Simulation summary

| formula | functional | remark | Cahill–Pohl κ_min at 300 K [W/m·K] | Cahill-Pohl minimum thermal conductivity at high temperature [W/m·K] | longitudinal sound velocity v_l [km s⁻¹] | S-wave velocity [km s⁻¹] |
|---|---|---|---|---|---|---|
| non-crystalline Si31.7Al4.7O49.6N14 | r2SCAN+rVV10 | a learned potential made the glass | 1.2 | 1.5 | 7.00 | 4.08 |